Calculated properties

Compound & Case & Functional & Remark & NQCC C_Q for ¹⁷O [MHz] & Electric field gradient asymmetry parameter \\
\hline
amorphous InGaZnO4 generated with a cooling rate of 270 K/ps & O atom (of a hydroxyl; neighbours Ga at 2.02 Å (which has 5 O), Zn at 2.07 Å (5 O), In at 2.23 Å (5 O); H at 0.974 Å; 0.97 Å from the defect) at interstitial H (charge +1; as a hydroxyl; nearest metals Zn at 2.6 Å, Ga at 2.7 Å, In at 2.7 Å, Zn at 2.7 Å and Zn at 2.8 Å) & LAK on r²SCAN geometries & such values missed their lab check; a learned potential made the glass & -6.25 & 0.36 \\